Simulation summary

At the r²SCAN with half a core hole level, an O atom (of a hydroxyl; neighbours In at 2.15 Å (which has 6 O), In at 2.25 Å (6 O), In at 2.51 Å (6 O); H at 0.991 Å; 0.99 Å from the defect) at interstitial H (charge +1; as a hydroxyl; nearest metals In at 2.5 Å, In at 2.7 Å, Ga at 2.7 Å, Ga at 2.9 Å and In at 3.1 Å) in amorphous InGaZnO4 (remark: such values missed their lab check; a learned potential made the glass) shows a change in oxygen K-edge X-ray absorption onset energy from that of the same atom without the defect of 2.29 eV and an O K-edge XAS centroid shift vs. the same atom in the defect-free structure of 1.59 eV.